A (001) thin film of Ag3Au4La2 (roughly 7 angstroms thick, using the ordered phase's crystallographic axes, outermost gold atoms replaced by platinum) was studied in GGA-PBEsol, where its calculated electronic band gap equals 0.00 eV.
Within GGA-PBEsol, the (100) surface of CaAg2SnS4 in I-42m (6.1 Å film) is found to have a specific surface energy of 0.64 J m-2.
Within HSE, Ti4Ir4SiGe3 in Pm is found to have an atomic volume of 14.9 Å3/atom.
Within HSEsol, the (001) surface of Ni2CoSe4 in C2/m, no. 12 (d_slab = 10.6 Å) (remark: doubtful: it includes the strain energy of another functional's geometry) is found to have a specific surface energy of 1.00 J m-2.
Within GGA-PBEsol, the (110) surface of PdRhSc2 in P4/mmm, no. 123 (d_slab = 11.3 Å) is found to have a density of electronic states g(E) within roughly 0.2 eV on either side of the Fermi level of 0.630 states/eV per atom.
The (110) surface of CuLa3O6 in P2/m, no. 10 (d_slab = 12.6 Å) was studied in EV93, where its calculated electronic band gap equals 0.83 eV.
Within GGA-PBEsol, indium incorporated on the magnesium sublattice (10-fold site) in SnPtMg4 in R-3m, no. 166 (3.57% In doping) (remark: doubtful: the k-mesh, or the interpolation on it, may be too coarse) is found to have a density of electronic states g(E) within roughly 0.4 eV on either side of the Fermi level of 0.378 states/eV per atom.
Ir2NiGa in Fm-3m was studied in SCAN+rVV10, where its density of electronic states g(E) within roughly 0.4 eV on either side of the Fermi level equals 0.673 states/eV per atom, its spin polarization P close to the Fermi level equals -50.67 % and its max. atomic spin moment m_s equals 1.107 μ_B.
Within HSE, the (100) surface of VAu3 in P4/nmm (4.7 Å film) is found to have a density of electronic states g(E) within roughly 0.2 eV on either side of the Fermi level of 0.255 states/eV per atom.
Bi4Pt2Ni2Ti3 in C2, no. 5 was studied in SevenNet-0+D3(BJ) (machine-learned potential), where its E_f equals -0.38 eV atom⁻¹.
Within HLE17, a neutral potassium vacancy defect (site 2 of 2) in RuK4N6O12 in R-3, no. 148 (cell size N_atoms = 46) is found to have a total magnetic moment per cell of 1 μ_B.
The (001) surface of TiZrN in C2/m, no. 12 (d_slab = 14.8 Å) was studied in r²SCAN+SOC, where its density of electronic states g(E) within roughly 0.2 eV on either side of the Fermi level equals 0.818 states/eV per atom.
Within GGA-PBEsol, cadmium incorporated on the germanium sublattice in stannite ZnCu2GeS4 (1 out of 4) (remark: doubtful: the moment doesn't fit the electron count, so bands are partly filled on this k-mesh) is found to have a total magnetic moment per cell of 0.527 μ_B and a max. atomic spin moment m_s of 0.033 μ_B.
Within GGA-PBEsol, full-Heusler SnNi2Nb is found to have a density of electronic states g(E) within roughly 0.2 eV on either side of the Fermi level of 0.590 states/eV per atom and a Fermi velocity averaged over the Fermi surface of 3.936 10⁵ m/s.
Within GGA-PBEsol, the (110) surface of Bi2Si2O7 in C2/m, no. 12 (d_slab = 5.6 Å) is found to have a valence band maximum below the vacuum level of 6.31 eV.
ZrHfSr2O6 in Fm-3m, no. 225 was studied in DFT-LDA, where its calculated electronic band gap equals 3.46 eV.